Crystal & Space group & Theory & Formation energy [eV/atom] & expt. \\
\hline
K3PtH6 & R-3m & r2SCAN meta-GGA & -0.3 & - \\
NaTi2(AsO4)3 & R-3c & r2SCAN meta-GGA & -2.1 & - \\
ordered Ba0.5Sr0.5Ge3 & P-6m2 & r2SCAN meta-GGA & -0.3 & - \\
H2Ti & P6_3mc & r2SCAN meta-GGA & -0.5 & H2Ti (phase not stated): formation enthalpy = -144.3 kJ/mol, or -0.4985 eV/atom (298 K) \\